Simulation summary

With DD-PBE0 on HSE06 geometries, we obtain for Cl on C's site next to vanadium (V, which isn't a vacancy) on Si's site in 4H-SiC [P63mc] (4H polytype, charge +2, spin 1, on the quasi-cubic site of C and the quasi-cubic site of Si, about C3v symmetry, nucleus: Si with 4 C at 1.89 to 1.96 Å, 4.37 Å from the atom with the most spin) (remark: the isotropic part lacks core polarization) a ²⁹Si Fermi contact term of 2.12 MHz and a ²⁹Si dipolar hyperfine coupling T (A∥ = a_iso + 2T) of 0.25 MHz.

Calculations on the complex formed by a substitutional selenium atom and a substitutional zinc atom in diamond cubic elemental silicon (charge +1, spin 1/2, about Cs symmetry, nucleus: Si with 1 Zn at 2.33 Å and 3 Si at 2.33 to 2.34 Å, 4.0 Å from the atom with the most spin) with DFT-HSE06 (remark: probably depends on the cell's size; rough, as it's sensitive to the k-mesh; the isotropic part lacks core polarization) yield a ²⁹Si Fermi contact term of 11.0 MHz and a ²⁹Si dipolar hyperfine coupling T (A∥ = a_iso + 2T) of -1.23 MHz.

Calculations on interstitial vanadium (V, which isn't a vacancy) in zinc-blende SiGe [F-43m] (an ordered alloy, charge +1, spin 2, about Td symmetry, nucleus: Si with 4 Ge at 2.40 Å, 4.62 Å from the atom with the most spin, mean of 12 alike) with PBEsol on HSE06 geometries (remark: the ground state is unsure; not a gapped ground state in this method; the isotropic part lacks core polarization) yield a ²⁹Si Fermi contact term of -3.19 MHz and a ²⁹Si dipolar hyperfine coupling T (A∥ = a_iso + 2T) of -0.07 MHz.

With DFT-HSE06, we obtain for silver at the silicon position in beta-trisilicon tetranitride (charge -2, spin 1/2, about Cs symmetry, nucleus: Si with 4 N at 1.65 to 1.76 Å, 3.14 Å from the atom with the most spin, mean of 2 alike) (remark: the isotropic part lacks core polarization) a ²⁹Si Fermi contact term of 2.91 MHz and a ²⁹Si dipolar hyperfine coupling T (A∥ = a_iso + 2T) of -0.78 MHz.

With PBEsol on HSE06 geometries, we obtain for S on O's site next to Sn on Si's site in α-quartz SiO2 [P3221] (charge +3, spin 1/2, about C1 symmetry, nucleus: Si with 4 O at 1.57 to 1.75 Å, 2.95 Å from the atom with the most spin) (remark: the isotropic part lacks core polarization) a ²⁹Si Fermi contact term of 1.80 MHz and a ²⁹Si dipolar hyperfine coupling T (A∥ = a_iso + 2T) of -0.39 MHz.